| Compound | Case | Method | Remark | C 1s XPS binding energy referred to the vacuum level of the surface before adsorption and calibrated to a single measured peak [eV] |
|---|---|---|---|---|
| amorphous SiO2 with 4.1 Si-CH3 groups/nm² | C atom (in a molecule with no bond to the surface; bonded to 3 H and C; one of 4 alike) of intact adsorbed Zr(NEtMe)4, coverage 0.69 × 10¹⁴ cm⁻² | HSE06 ΔSCF on r²SCAN+rVV10 geometries | its lab check passed, but had no case like this; one small patch, and a learned potential made the glass | 289.26 |